Computed values

[r2SCAN] CdP4 (cadmium tetraphosphide) (P21/c, No. 14): density = 3.79 g/cm³, cohesive energy = 3.06 eV/atom; vs expt.: density 3.9 g/cm³ (monoclinic)
[vdW-DF-cx] ZrSnO3 (R-3, No. 148): density = 4.98 g/cm³
[r²SCAN+D4] WO2Br2 (tungsten(VI) dioxydibromide) (Cc, No. 9): density = 5.55 g/cm³, energy above competing phases = -32 meV/atom
[r2SCAN] CaBeSi (P-6m2, No. 187): density = 2.24 g/cm³, states at Fermi level = 0.35 per eV per atom
[HSE06] Ba2O (Ibam, No. 72): density = 3.20 g/cm³
[vdW-DF3-opt2] RbIrSi (P4/nmm): density = 5.91 g/cm³, energy above competing phases = 57 meV/atom, states at Fermi level = 0.21 per eV per atom
[r²SCAN+rVV10] Hg3SbF6 (P-3m1): density = 7.86 g/cm³, energy above competing phases = 36 meV/atom, cohesive energy = 2.83 eV/atom, states at Fermi level = 0.09 per eV per atom
[r²SCAN+rVV10] Bi4Re2O13 (P-1, No. 2): density = 8.10 g/cm³, energy above competing phases = 2 meV/atom, cohesive energy = 4.91 eV/atom
[r2SCAN] Li2Pt3 (R-3m, No. 166): density = 14.16 g/cm³, energy above competing phases = 76 meV/atom, cohesive energy = 4.54 eV/atom, states at Fermi level = 0.32 per eV per atom
[r2SCAN] CsCu2S2 (I4/mmm, No. 139): density = 4.98 g/cm³, energy above competing phases = -9 meV/atom, cohesive energy = 3.58 eV/atom, states at Fermi level = 0.61 per eV per atom
[r2SCAN] CaOs2P2 (I4/mmm): density = 9.88 g/cm³, cohesive energy = 5.73 eV/atom, states at Fermi level = 0.256 per eV per atom
[r²SCAN+rVV10] Cs6S3Br7 (P2): density = 4.15 g/cm³, energy above competing phases = 27 meV/atom, cohesive energy = 3.04 eV/atom
[r2SCAN] NaNO3 (nitrate of soda) (R3m, No. 160): density = 2.37 g/cm³, energy above competing phases = 32 meV/atom, cohesive energy = 3.85 eV/atom; vs expt.: NaNO3 (G0_1 type, R-3c): density 2.257 g/cm³; NaNO3 (R-3c): cohesive energy 1795.4 kJ/mol (enthalpy of atomisation at 298.15 K)
[r2SCAN] CsSbO2 (C2/c, No. 15): density = 4.91 g/cm³
[r2SCAN] V4HO3 (Pm-3m, No. 221): density = 5.64 g/cm³, cohesive energy = 5.33 eV/atom, states at Fermi level = 0.23 per eV per atom
[r2SCAN] KSr(CO3)F (potassium strontium fluorocarbonate) (P-6m2, No. 187): density = 3.04 g/cm³, energy above competing phases = 8 meV/atom, cohesive energy = 5.41 eV/atom